[r²SCAN] CaGdPTe [No. 160]: formation energy = -1.75 eV per atom
[AM05] CoMgIn3 [Pm-3m] (remark: doubtful: it includes the strain energy of another functional's geometry): formation energy = 0.10 eV per atom
[LDA] MnFe5Cd4 [P4/mmm]: formation energy = 0.32 eV per atom
[GGA-PBEsol] Li₉NO₃ [No. 221]: formation energy = -1.31 eV per atom
[GGA-PBEsol] UNiGa [P-62m]: formation energy = -0.24 eV per atom
[optB88-vdW] CoGa₂ [No. 123]: formation energy = -0.20 eV per atom
[RPA@r2SCAN] Hf₄ZrBN₄ [No. 87]: formation energy = -1.61 eV per atom
[SCAN] NaLaHf₂O₆ [No. 123] (remark: doubtful: it includes the strain energy of another functional's geometry): formation energy = -3.61 eV per atom
[GGA-PBEsol] ordered TiCo₂Ga₀.₅Al₀.₅ [No. 123]: formation energy = -0.52 eV per atom
[PET-OMat-S (machine-learned potential)] NbPt₄SSe₉ [No. 156] (remark: doubtful: it includes the strain energy of another functional's geometry): formation energy = -0.47 eV per atom
[WC] Ca₃Zn₂Ga [No. 164] (remark: doubtful: it includes the strain energy of another functional's geometry): formation energy = -0.28 eV per atom
[HSE] ordered Mg₀.₇₅Hg₀.₂₅S [No. 25]: formation energy = -1.21 eV per atom
[HSE] LaNbB₄ [No. 191]: formation energy = -0.66 eV per atom
[MS2] AgInS2 [Pna21] (remark: doubtful: it includes the strain energy of another functional's geometry): formation energy = -0.43 eV per atom
[GGA-PBEsol] gamma''-NbNi₃: formation energy = -0.32 eV per atom [experimental value: NbNi3 (δ): formation enthalpy -130 kJ/mol]
[GGA-PBEsol] CaMg3La2Pt4 [C222]: formation energy = -0.80 eV per atom